DFT results

formula & space group & system & theory & remark & defect–dislocation binding energy at midgap E_F, q = +1 at the core and q = +2 in the bulk, positive for attraction [eV] \\
\hline
Si & Fd-3m & Te on Si's site at the perfect 60° dislocation, Burgers vector 1/2⟨110⟩, line along ⟨110⟩, glide plane (111), core structure: glide set, with a 5/7 ring and its core atoms paired along the line, one defect per 15.4 Å of line & r2SCAN meta-GGA & this method missed its lab check; the clean dislocation would itself be charged & 0.96 \\